First-principles data

HfVGe (P4/nmm), (001) surface, 21.6 Å film by hybrid DFT (HSE06) => calculated band gap E$_g$ 0.00 eV
triclinic NbMoS$_2$Se$_2$ (P-1, triclinic), neutral point defect $\mathrm{Va_{Nb}}$, 24-atom cell by hybrid DFT (HSE06) (remark: doubtful: the average over energy may be far from the value at the Fermi level itself, and can even change the other way) => D(E) averaged from about 0.4 eV below to about 0.4 eV above E$_F$ 0.293 states/eV per atom
Ba3Pd2Ga2 (Immm), (100) surface, 8.7 Å film by DFT (r2SCAN) => ⟨d$_{NN}$⟩ 2.842 Å, z$_{max}$ − z$_{min}$ of the slab's atomic positions 7.214 Å, closest atom–atom distance 2.452 Å
monoclinic Pb$_6$STe$_2$Se$_3$ (C2/m, monoclinic) by DFT-LDA (remark: doubtful: it includes the strain energy of another functional's geometry) => formation energy from the elements -0.48 eV per atom